Computed values

BaCu2Al in R-3m, (10-10) surface, 3.7 Å film by LDA (remark: doubtful: it includes the strain energy of another functional's geometry) => surface energy per unit area 1.33 J/m2
Ca1 Cs2 F4(001) surface in No. 139, 14.7-Å-thick slab by r2SCAN+SOC => surface energy per unit area 0.16 J/m2
Ca3AuIn3Ge2 in P-62m, (10-10) surface, 6.3 Å film by vdW-DF2 (remark: doubtful: it includes the strain energy of another functional's geometry) => surface energy per unit area 0.55 J/m2
Sr1 Zn3(100) surface in No. 59, 8.6-Å-thick slab by r2SCAN => surface energy per unit area 0.85 J/m2
La1 Nb1 O1 P1(100) surface in No. 129, 6.0-Å-thick slab by r2SCAN => surface energy per unit area 1.58 J/m2
Ti2AlO5 in Cmcm, (001) surface, 14.5 Å film by optPBE-vdW (remark: doubtful: it includes the strain energy of another functional's geometry) => surface energy per unit area 1.56 J/m2
Ac1 Br2 I1(110) surface in No. 63, 8.9-Å-thick slab by PBEsol => surface energy per unit area 0.35 J/m2
In1 Mg2 N1(11-20) surface in No. 194, 8.0-Å-thick slab by PET-OMAD-S (machine-learned potential) => surface energy per unit area 1.21 J/m2
C4 Mo1 Ti3(11-20) surface in No. 166, 7.6-Å-thick slab by PBEsol => surface energy per unit area 3.60 J/m2
CoFe2Se4 in C2/m, (010) surface, 3.5 Å film by BEEF-vdW (remark: doubtful: it includes the strain energy of another functional's geometry) => surface energy per unit area 0.12 J/m2
Ba1 I1 S1(010) surface in No. 12, 12.7-Å-thick slab by SOGGA (remark: doubtful: it includes the strain energy of another functional's geometry) => surface energy per unit area 0.28 J/m2
Ag1 Al3 Co2(110) surface in No. 123, 6.0-Å-thick slab by r2SCAN (remark: doubtful: it includes the strain energy of another functional's geometry) => surface energy per unit area 1.92 J/m2
Cu1 Ni1 Zr2(001) surface in No. 11, 17.8-Å-thick slab by r2SCAN+rVV10+SOC (remark: doubtful: it includes the strain energy of another functional's geometry) => surface energy per unit area 2.34 J/m2
C1 Sn1 Ta1 Zr1(10-10) surface in No. 164, 11.4-Å-thick slab by HSE12s (remark: doubtful: it includes the strain energy of another functional's geometry) => surface energy per unit area 2.55 J/m2
Mo1 N3 Y1(010) surface in No. 26, 11.8-Å-thick slab by HSE06 => surface energy per unit area 0.93 J/m2
Sr2Sn in Pnma, (001) surface, 10.0 Å film by PBEsol => surface energy per unit area 0.58 J/m2
Au5Ag4Ge in P4/mmm, (101) surface, 11.4 Å film by MS-B86bl (remark: doubtful: it includes the strain energy of another functional's geometry) => surface energy per unit area 0.87 J/m2
SrIn8 in I4/mmm, (100) surface, 14.7 Å film by BEEF-vdW (remark: doubtful: it includes the strain energy of another functional's geometry) => surface energy per unit area 0.43 J/m2
NiAs-type CoSb(11-20) surface in No. 194, 9.6-Å-thick slab by LDA (remark: doubtful: it includes the strain energy of another functional's geometry) => surface energy per unit area 1.68 J/m2
Ni3 Si1(311) surface in No. 221, 7.3-Å-thick slab by SCAN+rVV10 (remark: doubtful: it includes the strain energy of another functional's geometry) => surface energy per unit area 2.89 J/m2
C5 Mo2 Si3(010) surface in No. 44, 7.6-Å-thick slab by PET-MAD-S 1.6 (machine-learned potential) => surface energy per unit area 1.76 J/m2
At1 P1 Zn2(110) surface in No. 122, 4.2-Å-thick slab by PBEsol => surface energy per unit area 0.38 J/m2
α-cristobalite BeF2(001) surface in No. 92, 5.0-Å-thick slab by WC (remark: doubtful: it includes the strain energy of another functional's geometry) => surface energy per unit area 1.03 J/m2
Ca1 Pt1 Sn1(10-10) surface in No. 189, 19.1-Å-thick slab by SG4 (remark: doubtful: it includes the strain energy of another functional's geometry) => surface energy per unit area 1.07 J/m2
bcc Ta(311) surface, 6.4-Å-thick slab by vdW-DF2 (remark: doubtful: it includes the strain energy of another functional's geometry) => surface energy per unit area 2.29 J/m2 [lab value: Ta (bcc, Im-3m): mean surface energy 2.8 J/m²]
La4 O1 Sn2(100) surface in No. 139, 12.1-Å-thick slab by LDA (remark: doubtful: it includes the strain energy of another functional's geometry) => surface energy per unit area 1.01 J/m2
Ti5Co3Al2 in P4/mmm, (110) surface, 8.1 Å film by vdW-DF-C09 (remark: doubtful: it includes the strain energy of another functional's geometry) => surface energy per unit area 2.21 J/m2
TlMnSbI6 in P312, (11-20) surface, 7.5 Å film by HSE06 => surface energy per unit area 0.05 J/m2
Au2 Ca2 Zn1(100) surface in No. 127, 3.7-Å-thick slab by r2SCAN => surface energy per unit area 0.83 J/m2
Fe3AlGe in R-3m, (10-11) surface, 8.4 Å film by MACE-MPA-0 (machine-learned potential) => surface energy per unit area 1.64 J/m2
Al2 Ni1 Ti1(001) surface in No. 63, 6.2-Å-thick slab by MACE-MPA-0 (machine-learned potential) => surface energy per unit area 1.90 J/m2
Hg1 S3 Zn2(010) surface in No. 43, 5.9-Å-thick slab by MACE-MPA-0+D3(BJ) (machine-learned potential) => surface energy per unit area 0.56 J/m2